DFT results

Formula  Symmetry  Theory  Unscreened plasma frequency [eV]  Root mean square (RMS) electron velocity on the Fermi surface [×10⁵ m/s]  Figure of merit ρ0λ [×10⁻¹⁶ Ω m²]  Lowest Drude plasma frequency [eV]  Maximum Drude plasma frequency [eV]  ρλ product along the best axis [×10⁻¹⁶ Ω m²]
NaBa3O2  Cmcm  r²SCAN+rVV10  1.02  2.71  137  0.67  1.42  75.7